DFT results

crystal & symmetry & method & result & experiment \\
\hline
Ca2GeB2O7 & P-421m & HSE06 & high-frequency dielectric constant ε∞ 3.01; refractive index 1.74; Δn 0.032; below-gap reflectance 0.072; optical polarizability 12.1 Å³ per formula unit & - \\
triclinic C4H7N8NaO3 & P-1, no. 2 & HSE06 & high-frequency dielectric constant ε∞ 2.61; refractive index 1.61; Δn 0.309; below-gap reflectance 0.055; optical polarizability 17.9 Å³ per formula unit & - \\
CuNiF5 & P-1 & HSE06 & high-frequency dielectric constant ε∞ 5.42; refractive index 2.33; Δn 1.443; below-gap reflectance 0.159; optical polarizability 12.2 Å³ per formula unit & - \\
rhombohedral Ba4ZrTi3O12 & R-3m, no. 166 & HSE06 & high-frequency dielectric constant ε∞ 4.41; refractive index 2.10; Δn 0.067; below-gap reflectance 0.126; optical polarizability 35.9 Å³ per formula unit & - \\
pyrochlore Y2Ge2O7 & Fd-3m & r2SCAN & high-frequency dielectric constant ε∞ 4.08; ionic part of the relative permittivity 12.6; refractive index 2.02; Δn 0.000; below-gap reflectance 0.114; optical polarizability 14.7 Å³ per formula unit & Y2Ge2O7 (P41212): refractive index = 1.84 \\
orthorhombic SrAl2Te2Se2 & Cccm, no. 66 & r²SCAN and r²SCAN+rVV10 & high-frequency dielectric constant ε∞ 5.68; ionic part of the relative permittivity 5.24; refractive index 2.38; Δn 0.311; below-gap reflectance 0.167; optical polarizability 30.7 Å³ per formula unit & - \\
trigonal In2SeS2 & P-3m1, no. 164 & HSE06 & high-frequency dielectric constant ε∞ 7.42; refractive index 2.72; Δn 0.477; below-gap reflectance 0.214; optical polarizability 19.2 Å³ per formula unit & - \\
monoclinic CaBiBS4 & C2/m, no. 12 & HSE06 & high-frequency dielectric constant ε∞ 5.77; refractive index 2.40; Δn 0.541; below-gap reflectance 0.170; optical polarizability 23.6 Å³ per formula unit & - \\